First-principles data

Crystal; Symmetry; System; Method; Remark; Result
GaCo₂Hf; Fm-3m, No. 225; neutral antisite Hf on the Ga sublattice, periodic cell with 32 atoms; DFT-r2SCAN; -; "mean outward relaxation of the nearest neighbours around the defect -0.004 Å; maximum host-atom displacement 0.065 Å"
Be₃MnSe₄; P-43m, No. 215; -; HSE03; not the ground state; calculated energy band gap 2.5 eV